First-principles data

According to r2SCAN+rVV10, the reaction C4H7O2* + H* → nPrCOOH at a full inhibitor layer of butanoic acid (bound by nPrCOOH + OH* → C4H7O2* + H2O; 0.7 per nm²) on methyl-terminated amorphous SiO2 with residual OH (2.8 Si-CH3 and 1.4 OH per nm²), a model of SiOCH (1.45 nm² supercell) (remark: this method missed its lab check on layers' densities and losses; one patch of a glass that a learned potential made; the products lie above the transition state; the saddle may be that of another motion; the slab may have a lower form) has a barrier height of 0.63 eV.
At the r2SCAN with semicore states level, an O atom (bonded to 3 In at 2.08 to 2.14 Å) in amorphous-phase InGaZnO4 (non-defective cell, melt-quench realization 2) (remark: such values missed their lab check; a learned potential made the glass) shows a ¹⁷O quadrupole coupling C_Q (eQV_zz/h) of 4.91 MHz.
According to PBE0-D3(BJ)//ωB97X-D3(BJ), the gas-phase protolysis Ru(C2H5)Cp(CO)2 + CH3OH → Ru(CH3O)Cp(CO)2 + C2H6 (remark: the same calculation in ωB97M-V missed its lab check on activation energies) has an activation enthalpy at 298 K relative to the separated reactants on the singlet surface of 197.0 kJ mol⁻¹.
At the DD-PBE0 on HSE06 geometries level, Zn_Si-Zn_Si in silicon (Si) (charge +1, spin 1/2, about C2h symmetry, nucleus: Si with 4 Si at 2.35 to 2.36 Å, 5.9 Å from the atom with the most spin, mean of 4 alike) (remark: probably depends on the cell's size; sensitive to the k-mesh; rough, as it's sensitive to the k-mesh; the isotropic part lacks core polarization) shows a ²⁹Si isotropic hf coupling (Axx + Ayy + Azz)/3 of -0.93 MHz and a ²⁹Si anisotropic hyperfine parameter b (with A∥ = a + 2b) of -1.19 MHz.
According to rev-vdW-DF2, Ti(CH2)(CH3)* on Al-terminated Al3Ti(110) (remark: this method missed its lab check) has a formation energy referenced to solid Ti and gas-phase CH4 and H2 of 0.98 eV.
According to DD-r2SCAN + one-dimensional multiphonon theory with HSE06 coupling, Si_Hf in monoclinic hafnium dioxide in P2_1/c (total magnetic moment 1 μB for q = +1 and 0 μB for q = 0) (remark: the host also self-traps holes; from an extrapolated curve; near or past the s-wave limit, so it only shows fast capture; such values missed their lab check badly, and real capture can be far faster) has a hole capture cross section by direct multiphonon emission at 300 K for the defect in charge state 0 of 1.6e-14 cm².
At the r2SCAN ΔSCF on r2SCAN+rVV10 geometries level, a C atom (in C4HF6; bonded to H and 2 C, and to Ru of the surface) of reacted hexafluorobutadiene (turned into C4HF6 (with H from the slab, on Ru)) on Ru(0001), with a full layer of H in fcc hollows (coverage 0.99 per nm²) (remark: not checked against measurements; other products may be lower) shows a core-level C 1s binding-energy shift (relative to C bonded to 2 C and F in gaseous C4F6, after adding the adsorbate-free surface's work function) of -5.04 eV, an initial-state part of the C 1s shift (relative to C bonded to 2 C and F in gaseous C4F6, after adding the adsorbate-free surface's work function) of -1.91 eV and a final-state (screening) part of the C 1s shift (relative to C bonded to 2 C and F in gaseous C4F6, after adding the adsorbate-free surface's work function) of -3.13 eV.
At the transition-state theory on r2SCAN+rVV10 level, the reaction [C5H7O2]* + Mo(C6H6)2 → [C5H7O2]Mo(C6H6)* + C6H6 at a full inhibitor layer of acetylacetone (enol) (bound by Hacac + NH2* → C5H7O2* + NH3; 3.4 per nm²) on amorphous Si3N4 film surface with NH2 and NH site densities of 4.3 and 4.3 nm⁻², respectively (1.16 nm² supercell, gas pressure 10 Pa) (remark: not checked against measurements; a structure isn't fully relaxed; from a constrained structure, not a true saddle; its edge-sharing tetrahedra may be unusually reactive; one patch of a glass that a learned potential made; the slab has a lower form; the top may be a constrained point on the way into the layer; with estimated vibrations) shows a base-10 logarithm of the reactive sticking coefficient, 250 °C of -15.7.
At the transition-state theory on optB88-vdW//r2SCAN+rVV10 level, tricarbonyl(cycloheptatriene)molybdenum adsorbed on a full inhibitor layer of pyridine (bound by pyridine → C5H4N* + ½ H2; 4.6 per nm²), less one molecule per cell, on bare molybdenum(110) (1.54 nm² supercell, gas pressure 10 Pa) (remark: not checked against measurements; with estimated vibrations) shows a log10(equilibrium coverage) of the molecularly adsorbed species at 250 °C, as a fraction of sites and with reactions neglected of -6.1.
At the LAK + Landauer transport level, the Σ17 (223)[1-10] symmetric tilt grain boundary in bcc W (remark: the same calculation in r2SCAN missed its lab check) shows a resistance–area product (RA) of 1.54 fΩ m², an average probability of electron reflection of 53.0 % and a specific Landauer conductance (per unit area) of 0.3434 ×10¹⁵ S/m².
At the r2SCAN on HSE06 geometries level, a vacancy of Ge next to interstitial F in zinc-blende SiGe in F-43m (an ordered alloy, charge -2, spin 1/2, about Cs symmetry, nucleus: F with 1 Si at 1.62 Å, part of the defect, 2.77 Å from the atom with the most spin) (remark: rough, as it's sensitive to the k-mesh; in a test radical the isotropic part was over 25% off the all-electron value) shows an isotropic part of the fluorine-19 hyperfine coupling of 25.7 MHz and a ¹⁹F dipolar hyperfine coupling T (A∥ = A_iso + 2T) of 12.4 MHz.
At the HSE06 on r2SCAN geometries level, an O atom (bonded to 2 In and 1 Ga; 3.34 Å from the defect) at an O vacancy holding one H (charge +1; as H on metal; the missing O was bonded to 3 In; nearest metals In at 2.0 Å, In at 2.1 Å, In at 2.5 Å, Ga at 3.2 Å and In at 3.5 Å) in a-InGaO (In:Ga = 1:1) (remark: such values missed their lab check; a learned potential made the glass) shows a ¹⁷O quadrupole coupling C_Q (eQV_zz/h) of 3.74 MHz.
According to r2SCAN-D4//PBE0-D3(BJ), the gas-phase reaction TaO(OH)3 → TaO(OH)2 + OH (remark: not checked against measurements) has a BDE at 298 K of 523.0 kJ mol⁻¹.